Calculated properties

Task: estimate the r²SCAN+rVV10 with HSE06 band edges result for FeAs₂(101) [Pnnm] on a Mg₂NF(001) [I4₁/amd] substrate.
Answer: valence band step from Mg₂NF to FeAs₂ 1.67 eV and conduction band step from Mg₂NF to FeAs₂ -0.674 eV

Task: estimate the r²SCAN+rVV10 with HSE06 band edges result for Pnma Co2Si(101) on I-42d CuBS2(110) (remark: this method failed a lab check: a barrier's change between two metals on one substrate).
Answer: n-type Schottky barrier 1.38 eV and p-type Schottky barrier 1.35 eV

Q: What does r²SCAN give for the Lu/GaSb(001) metal-semiconductor junction?
A: The areal energy density of the interface is -1.62 J/m².

Task: estimate the r²SCAN+rVV10 with HSE06 band edges result for Pb₂O₃(100) [P2₁/c] on a BaMg₂Sb₂(10-11) [P-3m1] substrate.
Answer: valence band step from BaMg₂Sb₂ to Pb₂O₃ -1.88 eV and conduction band step from BaMg₂Sb₂ to Pb₂O₃ -1.06 eV

Task: estimate the a dielectric-dependent hybrid with spin–orbit coupling result for PbSnO3/SrZrO3 on SrZr0.25Sn0.75O3(001) (remark: this method failed a lab check: barrier for electrons).
Answer: conduction band step from PbSnO₃ to SrZrO₃ 1.81 eV

Q: What does r²SCAN+rVV10 give for MoTe₂(001) [P2₁/m]/Cr₂AlC(0001) [P6₃/mmc]?
A: The work of separation W_sep is 2.00 J/m², the shortest interfacial contact distance is 2.45 angstrom and the work function of MoTe₂ minus that of Cr₂AlC is 0.113 eV.

Q: What does HSE06 with spin–orbit coupling give for AlN/In0.1875Al0.8125N on GaN(0001)?
A: The conduction band step from AlN to In₀.₁₈₇₅Al₀.₈₁₂₅N is -1.09 eV, the calculated Eg(AlN) is 5.08 eV and the calculated Eg(In₀.₁₈₇₅Al₀.₈₁₂₅N) is 3.67 eV.

Task: estimate the r²SCAN+rVV10 with HSE06 band edges result for WSeS on HfS3 (remark: this method failed a lab check: barrier for holes).
Answer: valence band step from WSeS to HfS₃ -0.633 eV

Q: What does r²SCAN give for hexagonal Lu₅Ga₃ (P6₃/mcm, hexagonal) (non-spin-polarized)?
A: The average volume per atom is 24 A^3/atom.

Task: estimate the r²SCAN+rVV10 result for SiGe(110) [F-43m]/AgCl(110) [Fm-3m], fit 2.
Answer: work of separation W_sep 1.20 J/m², shortest interfacial contact distance 2.14 angstrom and interface dipole (ID) -0.780 eV

Q: What does r²SCAN+rVV10 with HSE06 band edges give for MgS(100) [Fm-3m] on a Si(110) [Fd-3m] substrate, fit 2?
A: The valence band step from Si to MgS is -2.54 eV and the conduction band step from Si to MgS is 0.183 eV.

Q: What does r²SCAN+rVV10 with HSE06 band edges give for P-4m2 InGaSb2(100) [zincblende (110)] on Pm-3m LaAlO3(110)?
A: The valence band step from LaAlO₃ to InGaSb₂ is 3.24 eV and the conduction band step from LaAlO₃ to InGaSb₂ is -1.52 eV.